## reaction RuO(PhEt)* → Ru(PhEt)* + O* on Ru(10-11), PhEt: ethylbenzene
r2SCAN+rVV10//rev-vdW-DF2 results
remark: this method puts whole depositions too far uphill
reaction energy relative to isolated adsorbed species, without coadsorbate interactions: -0.09 eV

## Mo (110), bare, reaction HfCl4 → HfCl3* + Cl* at a full inhibitor layer of 3-hexyne (bound by hexyne → C6H9* + ½ H2; 3.3 per nm²), less one molecule per cell,, 1.54 nm² of surface per supercell
r2SCAN+rVV10 results
remark: not checked against measurements
adsorbed-product state energy with respect to the isolated reactants: -2.18 eV